{"formula": "P substituting for Al at the Σ7 (321)[-111] symmetric tilt grain boundary in CsCl-type NiAl", "case": "3.26 solute atoms per nm²", "xc": "DFT-r2SCAN", "shortest P-Ni distance [Å]": 2.23, "shortest P-Al distance [Å]": 2.63, "Bader charge of the P solute [e]": -0.81, "expansion normal to the boundary, relative to the clean one [Å]": -0.05}